Calculated properties

SrAgSF [P4/nmm]; GW (G0W0 from r2SCAN); theoretical Eg (direct): 2.65 eV; quasiparticle weight at the valence band maximum: 0.77; CBM quasiparticle weight Z: 0.81; theoretical band gap in the presence of spin-orbit coupling: 2.64 eV; theoretical smallest direct gap including spin–orbit coupling (SOC): 2.64 eV
post-perovskite Al2O3; r2SCAN meta-GGA; theoretical VBM–CBM gap: 5.6 eV; vs measured: Al2O3 (phase not stated): band gap = 8.7 eV (approximate value)
ZnFeVO4 (zinc iron vanadium oxide) [C2/m]; r2SCAN+U; magnetic polarization J: 0.47 T
BaCoO3 [C2]; r2SCAN+U; conduction-band effective mass at 8° from the a axis: 2.8 m_e; electron effective mass along the b axis: 3.4 m_e; me* at 8° from the ab-plane normal: 13 m_e
Ti-Co compound Ti2Co [Cmcm]; r2SCAN meta-GGA; wavelength at the reflectance minimum: 600 nm; reflectivity at the dip: 52 %
Mg-Pd-Cu compound Mg3Pd2Cu [P4/mmm]; r2SCAN meta-GGA; nearest-neighbour Mg–Cu distance: 2.71 Å; nearest-neighbour Mg–Pd distance: 2.72 Å
CsK2SbF6 [R3], Mössbauer signal from 121Sb nuclei; r2SCAN meta-GGA; δ(Sb) relative to InSb: -6.97 mm/s; quadrupole coupling eQV_zz at the Sb site: 10.99 mm/s; Vzz(Sb): -25.1 ×10²¹ V/m²; asymmetry parameter of the electric field gradient at Sb: 0.00
IrIn4S (iridium indium sulfide) [Imma]; r2SCAN meta-GGA; unscreened free-carrier plasma energy ħω_p: 3.39 eV; lowest unscreened intraband plasma energy over electric-field directions: 3.32 eV; energy of the lowest-lying plasmon: 13.24 eV; solar absorptivity of the opaque material: 54 %; daylight transmission at 10 nm thickness: 28 %; spectral extent of optical hyperbolicity: 0.00 eV
Mn-Ni-Pt compound Mn3Ni2Pt3 [Immm]; r2SCAN meta-GGA; mean net atomic charge of Mn from Bader analysis: 0.92 e; mean net atomic charge of Ni from Bader analysis: -0.02 e; mean net atomic charge of Pt from Bader analysis: -0.91 e
NiRh2Zn8 [Immm]; r2SCAN meta-GGA; unscreened free-carrier plasma energy ħω_p: 5.09 eV; lowest unscreened intraband plasma energy over electric-field directions: 3.72 eV; energy of the lowest-lying plasmon: 13.60 eV; plasmonic FOM (−Re ε/Im ε) at 633 nm: 0.30; solar absorptivity of the opaque material: 37 %; daylight transmission at 10 nm thickness: 28 %
C20H17N3O3 [P1]; r2SCAN+rVV10; average atomic basin volume of carbon from Bader analysis: 10.4 Å³; average atomic basin volume of hydrogen from Bader analysis: 5.9 Å³; average atomic basin volume of oxygen from Bader analysis: 17.2 Å³; average atomic basin volume of nitrogen from Bader analysis: 10.0 Å³
Na5Np3O12 [P-62m]; r2SCAN+U; 6d-projected electron count per Np site in the occupied bands: 1.7; mean energy of the filled neptunium 6d states measured from the Fermi level: -4.20 eV; 5f-projected electron count per Np site in the occupied bands: 3.6; mean energy of the filled neptunium 5f states measured from the Fermi level: -2.41 eV; 2p-projected electron count per O site in the occupied bands: 4.6; mean energy of the filled oxygen 2p states measured from the Fermi level: -3.04 eV